Calculated properties

* C14H12CoN4 [C2/c]: r2SCAN+rVV10 shear modulus 10.1 GPa, Young's modulus 25.3 GPa, Poisson ratio 0.25, density 1.46 g/cm³, hydrostatic bulk modulus 4.9 GPa, universal anisotropy index 19
* Na2MgZnF6 [P2_1/c]: r²SCAN mean Bader charge (Na) 0.91 e, mean Bader charge (Mg) 1.79 e, mean Bader charge (Zn) 1.51 e, mean Bader charge (F) -0.85 e